Computed values

Crystal; Symmetry; Method; Calculated least direct gap [eV]; Calculated band gap with spin-orbit coupling [eV]
CuScOTe; P4/nmm, No. 129; r²SCAN; 1.14; 0.69
K2LiGaSb2; Ibam; r²SCAN+rVV10; 0.63; 0.49